First-principles data

1. alpha-Al2O3 in R-3c, interstitial Zn, charge +2, no free-carrier scattering, 1e20 defects/cm³: PBEsol (partly with r2SCAN force constants) + T-matrix and Boltzmann transport (remark: the same calculation in r2SCAN missed its lab check on dopants that give free carriers; the defect's scattering is probably a little low) phonon thermal conductivity normal to the c-axis at room temperature 26.9 W/(m K), lattice thermal conductivity along the c axis at room temperature 27.6 W/(m K)